Calculated properties

bare MgO (100) substrate, surface Mg atom (bonded to 5 O, and to F of the adsorbate; 0.3 Å above the adsorbate-free surface's top heavy atom) beside reacted XeF2 (split into Xe (with no bond to the surface) and 2 × F (on Mg)), coverage 0.71 × 10¹⁴ cm⁻²
functional: HSE06 ΔSCF on r2SCAN+rVV10 geometries
remark: its lab check passed, but had no case like this; other products may be lower
ΔBE(Mg 2p3/2) vs. the substrate peak: 0.82 eV